compound, symmetry, case, method, remark, result, expt.
BeSbF5, "P1, triclinic", -, r²SCAN+rVV10, -, formation energy from the elements -2.92 eV/atom, -
NiAs-type manganese antimonide, "P6_3/mmc, hexagonal", -, r²SCAN, -, maximum atomic magnetic moment μ_max 3.88 μ_B; saturation magnetization 1.00 T; magnitude of the spin polarization at the Fermi level 4 %; FM stabilisation energy against the most favourable competing order 79.9 meV per magnetic atom, "ordered moment = 3.3 μB (powder, for Mn, 293 K, form factor extrapolated to H = 0, neutron diffraction), saturation magnetisation = 0.892 T (298 K)"
MnBO3, "R-3, rhombohedral", -, HSE06, -, formation energy from the elements -2.15 eV/atom, -
CsScSe2O8, "P-3, trigonal", -, HSE06, -, formation energy from the elements -1.59 eV/atom, -
TaNaN2, "R-3m, rhombohedral", -, r²SCAN, -, ρ_calc 8.10 g/cm^3; E_coh 5.77 eV/atom, -
SnBa2Te3, "Imm2, orthorhombic", -, HSE06, -, calculated minimum direct energy gap 1.33 eV, -
VSrF6, "Fm-3m, cubic", -, r²SCAN+U, the magnetic order is undecided, total magnetic moment per atom 0.12 μB/atom, -
Sn3Zr5Li, "P6_3/mcm, hexagonal", -, PBE, -, ρ_calc 6.98 g/cm^3; energy relative to competing phases 47 meV/atom; E_coh 5.14 eV/atom; DOS at the Fermi level 0.59 per eV per atom, -
Cr2ScB4, "Immm, orthorhombic", -, r²SCAN, -, atomic volume 9.4 Å3/atom, -
Zn2Ti3B5, "R-3m, rhombohedral", -, PBE, -, ρ_calc 5.14 g/cm^3; energy relative to competing phases 42 meV/atom; E_coh 5.73 eV/atom; DOS at the Fermi level 0.28 per eV per atom, -
gallium tribromide, "I222, orthorhombic", -, r²SCAN+D4, -, static k value 4.9, -
GeS2OF6, P1, -, r²SCAN+D4, -, atomic volume 16.0 Å3/atom, -
Cs2NaInH6, P-3m1, -, r²SCAN, -, calculated minimum direct energy gap 2.21 eV, -
ordered MoBr1.5Cl1.5, "Amm2, orthorhombic", -, r²SCAN+U+rVV10, -, ρ_calc 4.01 g/cm^3; energy relative to competing phases 43 meV/atom, -
CoLi2F5, "C2/c, monoclinic", -, r²SCAN, -, formation energy from the elements -2.68 eV/atom, -
LiAuCl2, R-3m, "gap: HSE06, wavelength: 589, thickness: 500", "PBE with spin-orbit coupling, by independent particles and with the shift to HSE06's gap, at long wavelengths", -, static refractive index (independent-particle approximation with spin-orbit coupling) 2.04; long-wavelength birefringence in the independent-particle approximation with spin-orbit coupling 0.176, -